compound & symmetry & case & theory & calculated band-gap energy [eV] \\
\hline
hafnium zirconium sulfide Hf$_{2}$ZrS$_{6}$ & P$\bar{3}$m1, trigonal & +1.5% uniaxial strain parallel to [1$\bar{1}$00] & GW (G0W0@PBEsol) & 1.57 \\
magnesium lead fluoride Mg$_{3}$PbF$_{8}$ & Pm$\bar{3}$m, cubic & - & PBE0@PBE & 6.30 \\